Calculated properties

With PBEsol, we obtain for the neutral point defect H_i in CFe2Ge2LaY in Cm, No. 8 (28-atom supercell, referenced to the pure elements) a formation energy of -0.3 eV. Calculations on a CuInS3Sr(001) slab in P21/m, No. 11 (film 8.1 angstroms in thickness) with PBEsol+U yield an electron affinity (EA) of 4.4 eV. With r²SCAN+rVV10, we obtain for a fluorite-type barium fluoride(110) slab (film 8.7 angstroms in thickness) a surface formation energy of 0.6 J m⁻². When BaF2 (Fm-3m) is measured, the surface energy is 0.28 J/m² (single crystal, solid-vapour). With rMS-RPBEl, we obtain for CCrNW in P3m1, No. 156 an electronic density of states near the Fermi level (within about 0.4 eV) of 0.526 states/eV per atom.